| Crystal | Case | Theory | Remark | Result |
|---|---|---|---|---|
| V_O near the a-Al₂O₃/a-InGaZn₄O₇ interface | site in the amorphous InGaZn₄O₇ film, 6.4 Å off interface 1, bonds to 1 gallium, 1 indium and 2 zinc | r²SCAN | one site in one model; a metastable level in HSE06; the glass itself may hold the carrier; the same calculation in HSE06 missed its lab check | (+1/0) charge transition level above the VBM of amorphous InGaZn₄O₇ 0.97 eV |
| Zn substituting for Hf near the a-HfO₂/a-InGaZn₄O₇ interface | layer: amorphous HfO₂, distance from interface 1: 1.0 Å, bonded atoms: 5 O | HISS | one site in one model; the same calculation in HSE06 missed its lab check | (+2/0) charge transition level above the VBM of amorphous InGaZn₄O₇ 1.81 eV; (0/-2) charge transition level above the VBM of amorphous InGaZn₄O₇ 2.20 eV |